Computed values

Y₄ScAs₅ [No. 87] was studied in LDA (remark: doubtful: it includes the strain energy of another functional's geometry), where its formation energy from the elements equals -1.58 eV atom⁻¹.
Sn incorporated on the Al sublattice in Rh₃CuAl₂ [No. 123] (substitution level 1/8) was studied in r2SCAN, where its unit-cell edge length a equals 2.998 Å, its unit cell dimension c equals 8.890 Å, its average bond length at the dopant site (14 nearest neighbors) equals 2.794 Å and its relative change in volume per atom equals 2.259 %.
Within PBEsol, Bi incorporated on the Sn sublattice in Na₃Sn₂F₆Cl [No. 167] (substitution level 1/4) (remark: doubtful: the k-mesh, or the interpolation on it, may be too coarse) is found to have a total spin moment ms of the cell of 0.500 μB and a largest local magnetic moment (spin contribution) of 0.056 μB.
A neutral In vacancy in Ba3InS4Cl [I4/mcm] (36-atom cell, from the pure elements) was studied in r2SCAN+D4 (remark: doubtful: it includes the strain energy of another functional's geometry), where its ΔEf equals 4.84 eV.
Within PET-OMAD-S (machine-learned potential), CaRu2Ga3 [Cmcm] is found to have a volume of 17.7 Å³ per atom.
A neutral As vacancy (next to 3 Al and 1 In) in InAl₅As₆ [No. 5] (48-atom supercell, referenced to the pure elements) was studied in r2SCAN, where its ΔEf equals 3.92 eV.
NbGaF₆ [No. 225] was studied in PBEsol, where its lowest optical-branch frequency at the BZ center (negative for an imaginary mode) equals -29.44 1/cm, its mean clamped-ion dielectric constant equals 2.220, its direction-averaged n(0) equals 1.490 and its ne − no equals 0.000.
Ba₃Ti₃PO₈ [No. 1] (intermediate pair configuration) was studied in HSE06 (remark: doubtful: it includes the strain energy of another functional's geometry), where its pair association energy (negative favors association) equals -4.216 eV.
Re incorporated on the W sublattice (site 2 of 3) in W₇Mo₅ [No. 65] (substitution level 1/14) was studied in r2SCAN+D3(BJ), where its DOS near EF (about ±0.4 eV) equals 0.540 states/eV per atom.
Sc₂VAsO₈ [No. 119] was studied in LDA (remark: doubtful: it includes the strain energy of another functional's geometry), where its formation energy from the elements equals -2.92 eV atom⁻¹.
Sn incorporated on the Ga sublattice (site 1 of 2) in defect chalcopyrite MnGa₂S₄ (substitution level 1/10) was studied in r2SCAN, where its total spin moment ms of the cell equals 24 μB and its largest local magnetic moment (spin contribution) equals 4.377 μB.
MoRu₃Al₂ [No. 123] was studied in PBEsol, where its stiffness matrix element C33 equals 356.2 GPa, its stiffness matrix element C44 equals 136.6 GPa, its Hill-averaged Poisson ratio equals 0.300, its polycrystalline longitudinal sound velocity equals 6.529 km s⁻¹, its isotropic aggregate VS equals 3.492 km s⁻¹ and its elastic Debye temperature θD equals 486.5 K.
Rh incorporated on the Ti sublattice in anatase TiO₂ (substitution level 1/10) was studied in PET-OMat-S (machine-learned potential), where its substitution energy E_sub equals 7.89 eV.
Rh₄Co₆NiRu [No. 2] was studied in PBEsol, where its net spin moment equals 0.94 μB/atom.
Vanadium incorporated on the Mo sublattice in TaWMo₂Co₁₂ [No. 187] (substitution level 1/6) was studied in r2SCAN (remark: doubtful), where its unit-cell edge length a equals 5.069 Å, its unit cell dimension c equals 8.166 Å, its average bond length at the dopant site (12 nearest neighbors) equals 2.521 Å and its relative change in volume per atom equals -0.371 %.
Within PET-OMat-S (machine-learned potential), ordered In₀.₆Ga₀.₄Te [No. 139] is found to have a bulk elastic modulus of 39 GPa.
Within PBEsol, Ge substituting for As (site 1 of 2) in Ba8AgAs5 [I-4] (20% Ge) (remark: doubtful: differences from other cells or methods may come from unequal k-meshes, smearings or other settings) is found to have a largest local magnetic moment (spin contribution) of 0.454 μB.
Cu₂HgSiSe₂Te₂ [No. 39] was studied in r2SCAN, where its median of the energy distribution of optical transitions equals 3.379 eV.
Within PBEsol, a neutral Ga vacancy (site 3 of 3) in In3Ga3As2Sb4 [P3m1] (36-atom cell) (remark: doubtful) is found to have a total spin moment ms of the cell of 0.329 μB and a largest local magnetic moment (spin contribution) of 0.041 μB.
Within r2SCAN, a neutral Cu vacancy in Pt₇Cu₂ [No. 162] (27-atom simulation cell) is found to have a mean radial displacement of the defect's first coordination shell (positive outward) of -0.025 Å and a maximum host-atom displacement Δr_max of 0.037 Å.
Within PBEsol, Sn3Pb3O8 [Pm] is found to have a volume of 16.7 Å³ per atom.
Cs₂MgSn [No. 63] was studied in r2SCAN, where its volume equals 48.0 Å³ per atom.
ordered Mg₀.₂₅Cd₀.₇₅IrRhAl [No. 215] was studied in PET-OMat-S (machine-learned potential), where its isotropic aggregate VS equals 2.549 km s⁻¹ and its elastic Debye temperature θD equals 344.1 K.
Neutral interstitial Zn in Ag₆ZnGa [No. 123] (32-atom simulation cell) was studied in HSE06, where its DOS near EF (about ±0.4 eV) equals 0.238 states/eV per atom.